First-principles data

compound & symmetry & method & result & experiment \\
\hline
AcCoTcO$_{6}$ & #149 & r2SCAN+U & net magnetic moment 0.00 μB per atom & - \\
Y$_{3}$Rh$_{7}$P$_{2}$ & #65 & DFT-r2SCAN & interband ε2 (3 eV) 13; interband ε2 (5 eV) 7.4 & - \\
CsKSiTeSe2 & P-1 & r2SCAN+rVV10 & electrons per atom (filled shells, Cs 5p) 6.0; band centre from the valence band top (filled shells, Cs 5p) -7.97 eV; electrons per atom (filled shells, K 3p) 6.0; band centre from the valence band top (filled shells, K 3p) -13.47 eV; electrons per atom (filled shells, Si 3p) 2.4; electrons per atom (filled shells, Te 5s) 1.8 & - \\
ZrIrZn11 & C2/m & DFT-r2SCAN & formation energy -0.20 eV per atom & - \\
MgGa6 & P4/nbm & DFT-r2SCAN & mean Bader basin volume (Mg) 7.8 Å³; mean Bader basin volume (Ga) 20.5 Å³ & - \\
strontiofluorite (SrF$_{2}$) & - & DFT-r2SCAN & formation energy -4.24 eV per atom & formation enthalpy = -4.202 eV/atom (298 K) \\
C12H10BrN3O2S & P-1 & r2SCAN+rVV10 & mean electron effective mass 4.00 electron masses & - \\
NaCdVCl$_{6}$ & #163 & r2SCAN+U+rVV10 shifted to the HSE06 gap & refractive index at long wavelengths 1.81; electronic permittivity 3.29; refractive index at 589 nm 1.86; birefringence at long wavelengths 0.038; birefringence at 589 nm 0.043; Abbe number 24 & - \\
K$_{2}$Np$_{2}$O$_{7}$ & #74 & r2SCAN+U & mean Bader basin volume (K) 19.9 Å³; mean Bader basin volume (Np) 14.3 Å³; mean Bader basin volume (O) 16.2 Å³ & - \\
CaLaRu2Sn2 & P4mm & DFT-r2SCAN & interband ε2 (0.5 eV) 14; interband ε2 (0.75 eV) 9.1; interband ε2 (1 eV) 19; interband ε2 (1.25 eV) 30; interband ε2 (1.5 eV) 25; interband ε2 (2 eV) 17 & - \\
AgAlBr$_{4}$ & #112 & r2SCAN+rVV10 & formation energy -0.98 eV per atom & - \\
LaNpSn$_{6}$ & #123 & DFT-r2SCAN & volume 26.8 Å³ per atom & - \\